First-principles data

## dinickel silicide(10-10) surface (space group P-62m), thickness t = 16.6 Å
HSE03 results
remark: doubtful: it includes the strain energy of another functional's geometry
surface energy: 2.24 J/m2

## Sc4RhAu2Ag(10-10) surface (space group R-3m), thickness t = 4.1 Å
HISS results
remark: doubtful: it includes the strain energy of another functional's geometry
surface energy: 1.41 J/m2